{"compound": "W at the Σ9 symmetric tilt grain boundary with [1-10] tilt axis and (114) habit plane in fcc Rh", "system": "one solute atom per 1.23 nm²", "method": "DFT (PBEsol)", "remark": "the same calculation in r2SCAN missed its lab check", "segregation energy from a substitutional site in bulk Rh (negative if bound) (most stable site) [eV]": -0.19}